{"compound": "MnFe3Ni12", "space_group": "P4/mmm", "system": "under biaxial strain of +0.8% in the (001) plane", "method": "PBEsol", "magnetic moment per atom [μB/atom]": 1.21}
{"compound": "Li4NbCu3O8", "space_group": "C2/m", "system": "under biaxial strain of +4.5% in the (001) plane", "method": "HSEsol", "magnetic moment per atom [μB/atom]": 0.25}
{"compound": "Rb4MnCu3F12", "space_group": "Amm2", "method": "r2SCAN", "magnetic moment per atom [μB/atom]": 0.18}
{"compound": "H2NiO2", "space_group": "P-3m1", "system": "at 2 GPa", "method": "rev-vdW-DF2", "magnetic moment per atom [μB/atom]": 0.40}
{"compound": "MnMoN2", "space_group": "P-6m2", "system": "at 3 GPa", "method": "r2SCAN", "magnetic moment per atom [μB/atom]": 0.00}
{"compound": "PbMnTi2O6", "space_group": "P4/mmm", "method": "PBEsol", "magnetic moment per atom [μB/atom]": 0.50}
{"compound": "Hf6TaCr3B8", "space_group": "P6/mmm", "method": "PBE", "magnetic moment per atom [μB/atom]": 0.07}
{"compound": "VS2 (vanadium disulfide)", "system": "nanosheet, biaxial in-plane strain ε = +1.2%", "method": "HSE06", "remark": "doubtful", "magnetic moment per atom [μB/atom]": 0.33}
{"compound": "Sr2FeBiO6", "space_group": "P4/mmm", "system": "same cell size and shape as Sr2FeNbO6", "method": "r2SCAN", "magnetic moment per atom [μB/atom]": 0.46}
{"compound": "Ru2Ir2Co", "space_group": "R3m", "system": "uniaxial strain ∥ [0001]: +4.5%", "method": "r2SCAN", "magnetic moment per atom [μB/atom]": 0.46}
{"compound": "GdBrCl2", "space_group": "Pm", "system": "on the lattice of LaBrCl2", "method": "PBEsol", "magnetic moment per atom [μB/atom]": 1.75}
{"compound": "Fe5Co2PdNi2", "space_group": "P4/mmm", "method": "vdW-DF-C09", "magnetic moment per atom [μB/atom]": 1.88}
{"compound": "CoIr2", "space_group": "P-3m1", "system": "under biaxial strain of +3% in the (0001) plane", "method": "PBEsol", "magnetic moment per atom [μB/atom]": 0.57}
{"compound": "TmSc", "space_group": "P-6m2", "method": "PBE", "magnetic moment per atom [μB/atom]": 0.26}
{"compound": "SbVSe4", "space_group": "P-6m2", "method": "LDA", "magnetic moment per atom [μB/atom]": 0.13}
{"compound": "K2V2Sb2O7", "space_group": "P-3m1", "method": "r2SCAN", "magnetic moment per atom [μB/atom]": 0.00}
{"compound": "V2S2SeTe", "space_group": "P3m1", "method": "PBE+D3(BJ)", "magnetic moment per atom [μB/atom]": 0.27}
{"compound": "MnPd5Ni6", "space_group": "P4/mmm", "method": "PBEsol", "magnetic moment per atom [μB/atom]": 0.74}
{"compound": "alpha-bismuth ferrite", "system": "uniaxial strain ∥ [0001]: -0.8%", "method": "PBE", "remark": "not the ground state", "magnetic moment per atom [μB/atom]": 0.75, "measured": "BiFeO3 (perovskite): saturation moment per atom 0.01 μB (in a saturating field, 5 K, weak ferromagnetism of canted antiferromagnet, epitaxial film, SQUID magnetometry)"}
{"compound": "FeCoCu", "space_group": "P3m1", "method": "PBE", "magnetic moment per atom [μB/atom]": 1.28}
{"compound": "MnAl2TiO6", "space_group": "R3", "method": "PBEsol", "magnetic moment per atom [μB/atom]": 0.50}
{"compound": "Ca2CrReO6", "space_group": "Fm-3m", "method": "revTPSS", "remark": "doubtful", "magnetic moment per atom [μB/atom]": 0.10}
{"compound": "RbCaCr4As4", "space_group": "P4/mmm", "method": "PBE", "magnetic moment per atom [μB/atom]": 0.99}
{"compound": "PtCo3SiS2", "space_group": "R-3m", "system": "at 15 GPa", "method": "RPBE", "magnetic moment per atom [μB/atom]": 0.22}